Computed values

With r2SCAN, we obtain for an O atom (bonded to 2 In, 1 Ga and 1 Zn; 2.70 Å from the defect) at an O vacancy holding two H (charge +2; as one H on metal and a hydroxyl; the missing O was bonded to 2 Ga and 1 Zn; nearest metals Ga at 2.0 Å, Zn at 2.1 Å, Ga at 2.5 Å, Ga at 3.1 Å and In at 3.4 Å) in amorphous InGaZnO4 (remark: not checked against measurements; a learned potential made the glass; without the cell's charged background, about 0.2 eV higher per unit of positive charge; with the core hole its sign may differ) an initial-state O 1s core-level shift (CLS) from the mean O binding energy in the defect-free film of 0.52 eV and a ΔE_B(O 1s, initial state) with respect to the same site in the defect-free cell of 0.15 eV.